Computed values

## orthorhombic Sr2OBr2 in Cmmm, on the lattice of Ba2OBr2
HSE06@PBE results
calculated energy gap: 4.13 eV

## cubic Ti3Hg in Pm-3m
DFT (PBEsol) results
calculated energy gap: 0.00 eV

## antifluorite K2Te, +2.25% shear strain between [001] and [110]
B3PW91 results
calculated energy gap: 3.58 eV

## hexagonal NbMo3N4 in P-6m2, +0.5% biaxial strain in the (0001) plane
r2SCAN meta-GGA results
calculated energy gap: 0.00 eV

## Bi2SeTe2, atomically thin sheet
HSE06 hybrid DFT results
calculated energy gap: 1.35 eV

## Si in I-43m, at 1 GPa
DFT (PBE) results
calculated energy gap: 1.33 eV
expt.: Si (adamantine, Fd-3m) at ambient pressure: band gap = 1.12 eV (300 K)

## NaScMn4As4 in C2/m, +1% biaxial strain in the (010) plane
DFT (PBEsol) results
calculated energy gap: 0.00 eV

## ζ′-Ag2Ga, at 1.5 GPa
DFT (PBE) results
calculated energy gap: 0.00 eV